Simulation summary

Crystal  Case  Theory  Remark  Result
bare Ru(0001)  reaction Ru(acac)2(CO)2 → Ru(acac)2(CO)* + CO* (Ru(acac)2(CO)2 = bis(acetylacetonato)dicarbonylruthenium) at a full inhibitor layer of bis(dimethylamino)dimethylsilane (bound by SiMe2(NMe2)2 → SiC6H17N2* + ½ H2; 1.9 per nm²), less one molecule per cell,, 1.57 nm² cell  r2SCAN+rVV10  -  Bader partial charge on the reacting C atom in the transition-state structure 0.78 e
clean (110) surface of tungsten  reaction HfCp(OMe)3 → C8H13HfO3* + H* (by C-H scission; HfCp(OMe)3 = (cyclopentadienyl)trimethoxohafnium) at a full inhibitor layer of butanethiol (bound by BuSH → C4H9S* + ½ H2; 6.1 per nm²), less one molecule per cell,, 1.48 nm² cell  r2SCAN+rVV10  an unconfirmed saddle; the inhibitors move aside, over an unknown barrier; the reference layer relaxed to a lower form  Bader partial charge on the reacting C atom in the transition-state structure -0.47 e; Bader partial charge on the reacting H atom in the transition-state structure -0.06 e